Computed values

Calculations on Fd-3m LuIr2(100) on Cmc21 Ca3Ti2O7(100) with r²SCAN+rVV10 (remark: this method failed a lab check: work of separation) yield a work of separation (WoS) of 1.90 J/m2.

With r²SCAN+rVV10, we obtain for Pnma LaLuO3(100) on R32 Ga7Te10(01-12) a work of separation (WoS) of 0.734 J/m2, a minimum interfacial distance of 1.84 Å and an interfacial dipole energy of -0.569 eV.

Calculations on Cmce P(010) on I-42d CuGaSe2(110) with r²SCAN+rVV10 yield a work of separation (WoS) of 0.254 J/m2, a minimum interfacial distance of 3.30 Å and an interfacial dipole energy of 0.0804 eV.

With r²SCAN+rVV10, we obtain for a film of ZrW$_2$(110) on CoSi(110) a work of separation (WoS) of 4.68 J/m2, a minimum interfacial distance of 2.36 Å and a contact potential difference (CPD) of -1.01 eV.